formula & theory & remark & adatom migration barrier for hopping in the most favorable direction [eV] & activation energy for adatom exchange with a surface atom [eV] \\
\hline
single adatom of Ru on Cu(100) with one quarter of its top-layer sites taken by Zn & PBEsol & not checked against measurements; the added element's arrangement is assumed & 1.013 & 0.598 \\